* gallium nitride, lithium incorporated on the gallium sublattice, total magnetization (μB): 1 for q = -1, 0 for q = -2: DFT-HSE06 (remark: the carrier changes its orbital on the way; such barriers missed their lab check, and real ones can be far lower) ΔEb for electron capture, q = -1 (classical, from potential energy curves along the configuration coordinate) 0.47 eV, activation barrier for capture of an electron at charge -1, Marcus model 0.69 eV, Marcus-theory energy barrier to hole capture, initial charge -2 0.09 eV
* quartz (silica) (P3221, #154), beryllium incorporated on the silicon sublattice, total magnetization (μB): 1 for q = +1, 0 for q = 0: HISS (remark: the same atoms are lower as another defect; the spin is unsure; the carrier changes its orbital on the way; from an extrapolated curve; such barriers missed their lab check, and real ones can be far lower) classical barrier for hole capture at charge state 0 (configuration-coordinate diagram) 0.02 eV
* HfO2 (Pca21), Y on Hf's site, net spin 2 μB at charge +1 and 1 μB at charge 0: DD-r²SCAN (remark: the same atoms are lower as another defect; from an extrapolated curve; such barriers missed their lab check, and real ones can be far lower) classical barrier for hole capture at charge state 0 (configuration-coordinate diagram) 0.02 eV, Marcus-theory energy barrier to hole capture, initial charge 0 0.03 eV
* beta-silicon nitride (P63/m, #176), interstitial nitrogen, total magnetization (μB): 1 for q = +2, 0 for q = +1: DD-r²SCAN (remark: from an extrapolated curve; such barriers missed their lab check, and real ones can be far lower) classical barrier for hole capture at charge state +1 (configuration-coordinate diagram) 0.16 eV, Marcus-theory energy barrier to hole capture, initial charge +1 0.07 eV
* monoclinic zirconia (P21/c, #14), sulfur incorporated on the oxygen sublattice, O site with Zr coordination number 3 and average bond distance 2.09 Å, supercell moment 1 μB for charge +5, 0 μB for charge +4, metastable atomic arrangement for charge +4: DFT-HSE06 (remark: it has rearranged away from the named sites; one charge is never the lowest (negative U); an unsure charge correction; the host also self-traps holes; such barriers missed their lab check, and real ones can be far lower) classical barrier for hole capture at charge state +4 (configuration-coordinate diagram) 0.07 eV, Marcus-theory energy barrier to hole capture, initial charge +4 0.08 eV
* zinc-blende SiGe, germanium vacancy adjacent to fluorine in an interstitial position, ordered-alloy cell, N↑ − N↓ equivalent to 0 μB with defect charge +1 and 1 μB with defect charge 0: DFT-r2SCAN (remark: the same atoms are lower as another defect; one charge is never the lowest (negative U); one charge would lose its carrier to a band; from an extrapolated curve; such barriers missed their lab check, and real ones can be far lower) ΔEb for electron capture, q = +1 (classical, from potential energy curves along the configuration coordinate) 1.18 eV
* sinoite (disilicon dinitride oxide), nitrogen vacancy, total magnetization (μB): 0 for q = -1, 1 for q = -2: DD-r²SCAN (remark: such barriers missed their lab check, and real ones can be far lower) ΔEb for electron capture, q = -1 (classical, from potential energy curves along the configuration coordinate) 0.00 eV, activation barrier for capture of an electron at charge -1, Marcus model 0.00 eV
* 4H-silicon carbide (P63mc, #186), beryllium incorporated on the carbon sublattice, quasi-cubic C site, spin moment 1 μB in charge state +3 and 0 μB in charge state +2: DFT-HSE06 (remark: it has rearranged away from the named sites; from an extrapolated curve; such barriers missed their lab check, and real ones can be far lower) ΔEb for electron capture, q = +3 (classical, from potential energy curves along the configuration coordinate) 1.13 eV
* diamond cubic Si (Fd-3m), Au on Si's site next to Te on Si's site, net spin 1 μB at charge 0 and 0 μB at charge -1: DFT-r2SCAN (remark: the carrier changes its orbital on the way; from an extrapolated curve; such barriers missed their lab check, and real ones can be far lower) classical barrier for hole capture at charge state -1 (configuration-coordinate diagram) 0.72 eV
* aluminum nitride, yttrium incorporated on the aluminum sublattice adjacent to an aluminum vacancy, overall spin moment 1 μB when the defect charge is -2, 0 μB when it is -3, metastable arrangement when it is -2: DFT-HSE06 (remark: the carrier changes its orbital on the way; such barriers missed their lab check, and real ones can be far lower) ΔEb for electron capture, q = -2 (classical, from potential energy curves along the configuration coordinate) 1.44 eV, activation barrier for capture of an electron at charge -2, Marcus model 1.47 eV, Marcus-theory energy barrier to hole capture, initial charge -3 1.06 eV
* α-alumina, bromine incorporated on the oxygen sublattice, total magnetization (μB): 1 for q = 0, 0 for q = -1: DFT-r2SCAN (remark: one charge is never the lowest (negative U); such barriers missed their lab check, and real ones can be far lower) ΔEb for electron capture, q = 0 (classical, from potential energy curves along the configuration coordinate) 0.17 eV
* IGZO (P2/m, #10), sulfur incorporated on the oxygen sublattice, cations ordered, O site, first shell of 2 Ga + 2 Zn with mean distance 2.03 Å, m_tot = 0 μB at q = +2 and 1 μB at q = +1, metastable (not lowest-energy) state at q = +2: DD-r²SCAN (remark: one charge is never the lowest (negative U); a lower electronic state was found; one vibration describes it poorly; such barriers missed their lab check, and real ones can be far lower) classical barrier for hole capture at charge state +1 (configuration-coordinate diagram) 0.20 eV
* gallium arsenide, titanium incorporated on the gallium sublattice, total magnetization (μB): 0 for q = +1, 1 for q = 0: DD-r²SCAN (remark: such barriers missed their lab check, and real ones can be far lower) ΔEb for electron capture, q = +1 (classical, from potential energy curves along the configuration coordinate) 1.54 eV, activation barrier for capture of an electron at charge +1, Marcus model 1.38 eV, classical barrier for hole capture at charge state 0 (configuration-coordinate diagram) 0.19 eV, Marcus-theory energy barrier to hole capture, initial charge 0 0.18 eV
* bixbyite indium oxide, molybdenum incorporated on the indium sublattice, 6-coordinate In site, mean In–O bond length 2.19 Å, spin-only moments 0 μB (charge +3) and 1 μB (charge +2): DFT-r2SCAN (remark: the host also self-traps holes; such barriers missed their lab check, and real ones can be far lower) classical barrier for hole capture at charge state +2 (configuration-coordinate diagram) 0.04 eV
* β-gallium oxide, nitrogen in an interstitial position, total magnetization (μB): 1 for q = +4, 0 for q = +3: HISS (remark: the same atoms are lower as another defect; such barriers missed their lab check, and real ones can be far lower) ΔEb for electron capture, q = +4 (classical, from potential energy curves along the configuration coordinate) 0.68 eV, activation barrier for capture of an electron at charge +4, Marcus model 0.60 eV
* hexagonal La2O3 (P-3m1), Zn on La's site, net spin 2 μB at charge +1 and 1 μB at charge 0: DFT-HSE06 (remark: the same atoms are lower as another defect; from an extrapolated curve; such barriers missed their lab check, and real ones can be far lower) ΔEb for electron capture, q = +1 (classical, from potential energy curves along the configuration coordinate) 2.48 eV
* HfZrO4 (Pc), vacancy of Zr, net spin 1 μB at charge -3 and 0 μB at charge -4, in a metastable form at charge -4: DD-r²SCAN (remark: one charge is never the lowest (negative U); the host also self-traps holes; from an extrapolated curve; such barriers missed their lab check, and real ones can be far lower) classical barrier for hole capture at charge state -4 (configuration-coordinate diagram) 0.13 eV
* diamond (carbon), substitutional iron, total magnetization (μB): 0 for q = 0, 1 for q = -1: DFT-HSE06 (remark: the carrier changes its orbital on the way; from an extrapolated curve; such barriers missed their lab check, and real ones can be far lower) ΔEb for electron capture, q = 0 (classical, from potential energy curves along the configuration coordinate) 1.16 eV